adsorbed H₂O₂ on bare Ir(111), undissociated, 0.98 molecules/nm²
functional: RPBE
remark: at best metastable, as a reacted form is lower in r2SCAN+rVV10
closest bonding distance of adsorbate O to surface Ir: 2.40 Å